Computed values

1. m-HfO2, Ba_Hf, charge -1, spin 1/2, about C1 symmetry, nucleus: Hf with 7 O at 1.98 to 2.33 Å, 2.28 Å from the atom with the most spin: HSE06 hybrid DFT (remark: this charge is never the stable one; the isotropic part lacks core polarization) ¹⁷⁷Hf A-tensor eigenvalue of smallest magnitude -19.0 MHz, intermediate-magnitude principal value of the ¹⁷⁷Hf hyperfine tensor -20.0 MHz, hafnium-177 hyperfine interaction tensor eigenvalue farthest from zero -21.4 MHz